Simulation summary

BaSrZrSnO₆ (space group I-4, no. 82) was studied in PBE, where its calculated E_gap equals 3.75 eV.
In substituting for Sn in SnGeS4 (space group P3m1) (1 in 4) was studied in PBE+D3(BJ), where its substitution energy E_sub equals 0.84 eV.